{"formula": "amorphous In-Ga-Zn oxide (In:Ga:Zn = 1:2:1)", "case": "O atom (bonded to 2 In, 1 Ga and 1 Zn; 3.42 Å from the defect) at an O vacancy holding one H (charge +1; as H on metal; the missing O was bonded to 2 In and 1 Ga; nearest metals In at 2.0 Å, In at 2.1 Å, Ga at 3.0 Å, In at 3.3 Å and Zn at 3.3 Å)", "xc": "LAK on r2SCAN geometries", "remark": "such values missed their lab check; a learned potential made the glass", "quadrupole coupling C_Q of ¹⁷O [MHz]": 2.49}